the reaction Ru(CH3)Cp(CO)2* → Ru(CH2)Cp(CO)2* + H* on Ru(0001) precovered with 6.3 CH3 per nm² (surface cell area 1.59 nm²) was studied in optB88-vdW//rev-vdW-DF2 (remark: the same calculation in rev-vdW-DF2 missed its lab check on clean surfaces' barriers; the barrier may be too high, as the path starts above the reactants' lowest state; the layer rearranges into a higher form than its reference, and a lower one may exist; the search may have missed a lower arrangement of the layer; any barrier to entering the layer is left out), where its ETS relative to the gas-phase reactant equals -0.71 eV.
Within RPBE//rev-vdW-DF2, the loss of one H atom from adsorbed NH3 to the Mo(321) surface, leaving NH2* and H*, at a (CH3)3CN precoverage of 3.0 per nm² (surface cell area 1.67 nm²) (remark: the layer has a lower arrangement that the search missed; counts from the reactant's rearranged layer; the top may be too high, as its layer is in a higher form than the reactant's; the search may have missed a lower arrangement of the layer; any barrier to entering the layer is left out) is found to have an ETS relative to the gas-phase reactant of 0.91 eV.
Within optB88-vdW//rev-vdW-DF2, dissociation of adsorbed Rh(acac)(CO)2 into Rh(acac)(CO)* and CO* on rhodium(111) bearing a CH3 precoverage of 6.4 nm⁻² (1.57 nm² cell, acac: acetylacetonate) (remark: the same calculation in rev-vdW-DF2 missed its lab check on clean surfaces' barriers; any barrier to entering the layer is left out) is found to have an ETS relative to the gas-phase reactant of -2.65 eV.
the reaction Al(N(CH3)2)3* → Al(N(CH3)2)2* + N(CH3)2* on Al-terminated RuAl(100) precovered with 3.1 N(CH3)2 per nm² (surface cell area 1.61 nm²) was studied in RPBE//rev-vdW-DF2 (remark: the layer rearranges into a higher form than its reference, and a lower one may exist; the search may have missed a lower arrangement of the layer; any barrier to entering the layer is left out), where its ETS relative to the gas-phase reactant equals 1.59 eV.
the elementary step SiH2I2* → SiH2I* + I* on the Si termination of tetragonal MoSi2(112) at 19.4 nm⁻² Mo precoverage (surface cell area 1.24 nm²) was studied in optB88-vdW//rev-vdW-DF2 (remark: the same calculation in rev-vdW-DF2 missed its lab check on clean surfaces' barriers; the path may rise further; only an estimate, as no saddle converged; a reactant or product has no intact minimum; further bonds break past the saddle), where its ETS relative to the gas-phase reactant equals -1.57 eV.
the reaction Cu(dmap)2* → Cu(CH3N(CH3)CH2C(CH3)O)(dmap)* + H* on Al-terminated θ-CuAl2(001) precovered with 16.4 H per nm² (1.83 nm² cell, dmap: 1-dimethylamino-2-propoxide) was studied in rev-vdW-DF2 (remark: this method missed its lab check on clean surfaces' barriers; the saddle has no imaginary mode on a rigid slab; the surface itself rearranges; the layer rearranges into a higher form than its reference, and a lower one may exist; may include a further rebuilding of the surface), where its ETS relative to the gas-phase reactant equals -1.64 eV.
Within optB88-vdW//rev-vdW-DF2, the reaction Ir(EtCp)(chd)* → Ir(cyclo[CH2CHCHCHCHCH])(EtCp)* + H* on Ir(111) precovered with 1.2 (EtCp) per nm² (1.61 nm² cell, chd: 1,3-cyclohexadiene) (remark: the same calculation in rev-vdW-DF2 missed its lab check on clean surfaces' barriers; any barrier to entering the layer is left out) is found to have an ETS relative to the gas-phase reactant of -0.52 eV.
Within optB88-vdW//rev-vdW-DF2, SiCl3OC(CH3)(CHC(CH3)(O))(ads) → acac(ads) + SiCl3(ads) on NiSi(010) with Ni/Si termination (axes b < a < c) (acac: acetylacetonate) (remark: the same calculation in rev-vdW-DF2 missed its lab check; the path may rise further; only an estimate, as no saddle converged) is found to have an ETS relative to the gas-phase reactant of -2.01 eV.